Calculated properties

According to DFT (PBEsol), a sheet of TeMoO6 (on the lattice of WMoO6) (remark: doubtful) has a density of states within about 0.2 eV of the Fermi level of 0.149 states/eV per atom. According to SevenNet-l3i5 (machine-learned potential), hexagonal In₂GaAlS₆ (P-6m2) has a volume of 21.5 Å³/atom.